Task: estimate the r2SCAN result for SnPdTh [F4̄3m] (keeping the ThNiSn lattice).
Answer: lowest Γ-point phonon frequency excluding acoustic modes (imaginary reported as negative) 156.7 cm⁻¹

Task: estimate the PBEsol result for ZnHgSSe [R3m].
Answer: lowest Γ-point phonon frequency excluding acoustic modes (imaginary reported as negative) 32.46 cm⁻¹

Q: What does PET-MAD-S 1.6+D3(BJ) (machine-learned potential) give for WSSe [P3̄m1]?
A: The lowest Γ-point phonon frequency excluding acoustic modes (imaginary reported as negative) is 17.49 cm⁻¹.

Q: What does PBEsol give for InGaN2 [P3m1]?
A: The lowest Γ-point phonon frequency excluding acoustic modes (imaginary reported as negative) is 105.8 cm⁻¹.

Q: What does vdW-DF-cx give for ZrHf₂S₆ [R3̄] (-1% biaxial strain parallel to (0001))?
A: The lowest Γ-point phonon frequency excluding acoustic modes (imaginary reported as negative) is 55.17 cm⁻¹.

When unstrained AlCl3 (C2/m) is measured, the refractive index is 1.56 (at 589 nm).
Task: estimate the PBE+D3(BJ) result for AlCl₃ [C2/m] (-1.2% biaxial strain parallel to (001)).
Answer: lowest Γ-point phonon frequency excluding acoustic modes (imaginary reported as negative) 116.3 cm⁻¹, average electronic part of the relative permittivity 3.128 and mean long-wavelength refractive index 1.769

Q: What does PBE give for TiZrSn₂O₆ [P4mm]?
A: The lowest Γ-point phonon frequency excluding acoustic modes (imaginary reported as negative) is -46.59 cm⁻¹, the average electronic part of the relative permittivity is 6.394, the mean long-wavelength refractive index is 2.529 and the optical anisotropy Δn (ne − no) is -0.038.

Task: estimate the EAM (force field) result for Al₂CuCo [P4/mmm] (at 8 GPa).
Answer: lowest Γ-point phonon frequency excluding acoustic modes (imaginary reported as negative) 170.1 cm⁻¹

Task: estimate the PET-MAD-S 1.6 (machine-learned potential) result for Ge3Si5 [P3m1].
Answer: lowest Γ-point phonon frequency excluding acoustic modes (imaginary reported as negative) 68.20 cm⁻¹

Q: What does r2SCAN give for Cs4Au6S5 [P31m] (+1.5% uniaxial strain along [0001])?
A: The lowest Γ-point phonon frequency excluding acoustic modes (imaginary reported as negative) is 23.40 cm⁻¹, the average electronic part of the relative permittivity is 4.115, the mean long-wavelength refractive index is 2.029 and the optical anisotropy Δn (ne − no) is -0.252.

Q: What does LDA give for GaScSb₂ [P3m1]?
A: The lowest Γ-point phonon frequency excluding acoustic modes (imaginary reported as negative) is 23.39 cm⁻¹.

Task: estimate the PET-OMat-S (machine-learned potential) result for RuNbTiHfN₄ [P2/m].
Answer: lowest Γ-point phonon frequency excluding acoustic modes (imaginary reported as negative) -155.5 cm⁻¹

Q: What does PBE give for rock-salt YSe [Fm3̄m] (-1% biaxial strain parallel to (001))?
A: The lowest Γ-point phonon frequency excluding acoustic modes (imaginary reported as negative) is 195.3 cm⁻¹.

Q: What does PET-MAD-S 1.6+D3(BJ) (machine-learned potential) give for HgNaSb [P6₃/mmc]?
A: The lowest Γ-point phonon frequency excluding acoustic modes (imaginary reported as negative) is -54.15 cm⁻¹.

Q: What does PBE give for GaPtMn [F4̄3m] (keeping the MnPtSb lattice)?
A: The lowest Γ-point phonon frequency excluding acoustic modes (imaginary reported as negative) is 104.1 cm⁻¹.

Q: What does MEAM (force field) give for B2 PdAl (-0.8% uniaxial deformation along [110])?
A: The lowest Γ-point phonon frequency excluding acoustic modes (imaginary reported as negative) is 253.0 cm⁻¹.

Q: What does r2SCAN give for C15 Cu₂Mg?
A: The lowest Γ-point phonon frequency excluding acoustic modes (imaginary reported as negative) is 111.6 cm⁻¹.

Task: estimate the LDA result for a nanosheet of Sb₂SeTe₂.
Answer: lowest Γ-point phonon frequency excluding acoustic modes (imaginary reported as negative) 51.73 cm⁻¹

Task: estimate the r2SCAN result for half-Heusler AgMgSb.
Answer: lowest Γ-point phonon frequency excluding acoustic modes (imaginary reported as negative) 133.6 cm⁻¹

Task: estimate the PBEsol result for Cd2Zn2S3Se [P3m1] (+1% biaxial strain in the (0001) plane).
Answer: lowest Γ-point phonon frequency excluding acoustic modes (imaginary reported as negative) 21.23 cm⁻¹

Q: What does LDA give for ZnHgSe₂ [P3m1]?
A: The lowest Γ-point phonon frequency excluding acoustic modes (imaginary reported as negative) is 30.34 cm⁻¹.

Q: What does PET-OMat-S (machine-learned potential) give for RuTaCN [P3m1]?
A: The lowest Γ-point phonon frequency excluding acoustic modes (imaginary reported as negative) is 35.45 cm⁻¹.

Q: What does rev-vdW-DF2 give for rhombohedral graphite (C) [R-3m] (-0.75% biaxial strain in the (0001) plane)?
A: The lowest Γ-point phonon frequency excluding acoustic modes (imaginary reported as negative) is 853.5 cm⁻¹.

Q: What does MACE-MPA-0 (machine-learned potential) give for InAg₅SbO₆ [P312]?
A: The lowest Γ-point phonon frequency excluding acoustic modes (imaginary reported as negative) is 36.37 cm⁻¹.